triclinic C6H12N5NaO5 [P-1]; r²SCAN+rVV10; bulk modulus B 22 GPa
Y2RuAgC [P4/mmm]; r2SCAN; bulk modulus B 117 GPa